Calculated properties

Formula & Case & Method & Remark & Ta 4f7/2 binding energy (referenced to the Fermi level, calibrated to one measured line) [eV] \\
\hline
θ-TaN(0001), with a full layer of NH in the places of the next N & surface Ta atom (bonded to 6 N; 4.1 Å below the surface's top heavy atom; one of 12 alike) & PBEsol ΔSCF on r²SCAN+rVV10 geometries & its lab check passed, but had no case like this; an idealized termination; the slab is probably too thin, so it may be 0.4 eV off; its calibration, in a metal, may not carry over & 22.86 \\